Experimentally, BiI3 (R-3) has a formation enthalpy of -150 kJ/mol, or -0.389 eV/atom (298 K). At the PBEsol+D3 level, rhombohedral bismuth triiodide (remark: doubtful: it includes the strain energy of another functional's geometry) shows an enthalpy of formation of -0.82 eV atom⁻¹.
In experiments on Na3Sb (P63/mmc), the formation enthalpy is -200 kJ/mol, or -0.52 eV/atom. According to MS2, hexagonal sodium antimonide [P6_3/mmc] has an enthalpy of formation of -0.45 eV atom⁻¹.
At the GGA-PBEsol level, AlHf4ScN2 [P-6m2] shows an enthalpy of formation of -1.05 eV atom⁻¹.
According to MACE-MPA-0 (machine-learned potential), ZrHfAg4Ba2O8 [P-1] has an enthalpy of formation of -2.11 eV atom⁻¹.
According to GGA-PBEsol, Ir2MoNbSi2 [Pmc2_1] has an enthalpy of formation of -0.73 eV atom⁻¹.
At the r2SCAN+D3(BJ) level, AlB3N2P2 [P2_1/m] (remark: doubtful) shows an enthalpy of formation of -0.41 eV atom⁻¹.
According to GGA-PBEsol, PbSbAsO6 [P-31c] has an enthalpy of formation of -1.39 eV atom⁻¹.
At the GGA-PBE level, Ir2B3 [C2/m] shows an enthalpy of formation of -0.08 eV atom⁻¹.
At the LDA level, a 2D form of BiSb5Se3Te6 [Cm] (layer count 1) (remark: doubtful: it includes the strain energy of another functional's geometry) shows an enthalpy of formation of -0.14 eV atom⁻¹.
At the PET-OMat-S (machine-learned potential) level, NbCrS4 [Cm] (remark: doubtful: it includes the strain energy of another functional's geometry) shows an enthalpy of formation of -0.80 eV atom⁻¹.
At the SevenNet-0 (machine-learned potential) level, InTi3O6 [R3] shows an enthalpy of formation of -2.56 eV atom⁻¹.
According to MACE-MPA-0 (machine-learned potential), NbTa2N3 [R32] has an enthalpy of formation of -1.09 eV atom⁻¹.